Crystal & Symmetry & Functional & Result \\
\hline
GeSi2C3 & P63mc & DFT (PBE) & harmonic mean of the directional hole effective masses 0.578 m_e \\
Mo1 Se1 Te1 & P6$_{3}$mc & PBE+D3(BJ) & bulk modulus B 54 GPa \\